Calculated properties

r2SCAN gives chalcopyrite CuGaSe₂ an Eb (hydrogenic donor) of 7.5 meV, an effective Bohr radius of a hydrogenic donor of 80.7 angstrom and a static dielectric constant for point-charge screening of 12.0.
r2SCAN gives ZnS (space group P4₂/mnm, tetragonal) an Eb (hydrogenic donor) of 46.8 meV, an effective Bohr radius of a hydrogenic donor of 18.8 angstrom and a static dielectric constant for point-charge screening of 8.2.
r2SCAN gives LuWN3 (space group P21/m) an Eb (hydrogenic donor) of 54.6 meV, an effective Bohr radius of a hydrogenic donor of 7.9 angstrom and a static dielectric constant for point-charge screening of 16.6.
r2SCAN gives BaTa₂MoO₆ (space group P6̄2m, hexagonal) an Eb (hydrogenic donor) of 82.1 meV, an effective Bohr radius of a hydrogenic donor of 8.4 angstrom and a static dielectric constant for point-charge screening of 10.7.
PBEsol predicts that Lu₂O₂Te (space group P2₁/m, monoclinic) has an Eb (hydrogenic donor) of 51.2 meV, an effective Bohr radius of a hydrogenic donor of 9.4 angstrom and a static dielectric constant for point-charge screening of 15.1.
r2SCAN gives BeGaAsTe (space group I2₁2₁2₁, orthorhombic) an Eb (hydrogenic donor) of 49.0 meV, an effective Bohr radius of a hydrogenic donor of 12.8 angstrom and a static dielectric constant for point-charge screening of 11.4.
r2SCAN+rVV10 predicts that Li₃In₇P₈ (space group I4̄m2, tetragonal) has an Eb (hydrogenic donor) of 7.5 meV, an effective Bohr radius of a hydrogenic donor of 71.3 angstrom and a static dielectric constant for point-charge screening of 13.6.
r2SCAN+rVV10 predicts that CdTe₂ (space group Pa3̄, cubic) has an Eb (hydrogenic donor) of 9.9 meV, an effective Bohr radius of a hydrogenic donor of 34.1 angstrom and a static dielectric constant for point-charge screening of 21.1.
r2SCAN predicts that BaNb2WO6 (space group P-62m) has an Eb (hydrogenic donor) of 199.7 meV, an effective Bohr radius of a hydrogenic donor of 3.6 angstrom and a static dielectric constant for point-charge screening of 10.6.
r2SCAN+rVV10 gives Cd₄BeTe₅ (space group I4̄, tetragonal) an Eb (hydrogenic donor) of 15.3 meV, an effective Bohr radius of a hydrogenic donor of 45.1 angstrom and a static dielectric constant for point-charge screening of 10.4.
r2SCAN gives Zn₃Ga₄N₆ (space group P6₃mc, hexagonal) an Eb (hydrogenic donor) of 8.6 meV, an effective Bohr radius of a hydrogenic donor of 57.5 angstrom and a static dielectric constant for point-charge screening of 14.6.
r2SCAN+rVV10 gives MgHg2ZnGa6As6Se4 (space group Pm) an Eb (hydrogenic donor) of 4.9 meV, an effective Bohr radius of a hydrogenic donor of 107.5 angstrom and a static dielectric constant for point-charge screening of 13.7.
r2SCAN+rVV10 gives NaInSe₂ (space group R3̄m, rhombohedral) an Eb (hydrogenic donor) of 28.1 meV, an effective Bohr radius of a hydrogenic donor of 17.1 angstrom and a static dielectric constant for point-charge screening of 14.9.
r2SCAN+rVV10 gives ZnInSbTe (space group Pmn2₁, orthorhombic) an Eb (hydrogenic donor) of 4.6 meV, an effective Bohr radius of a hydrogenic donor of 115.9 angstrom and a static dielectric constant for point-charge screening of 13.4.
r2SCAN gives MgBeSi₂C₃ (space group P6₃/mmc, hexagonal) an Eb (hydrogenic donor) of 18.5 meV, an effective Bohr radius of a hydrogenic donor of 22.8 angstrom and a static dielectric constant for point-charge screening of 17.1.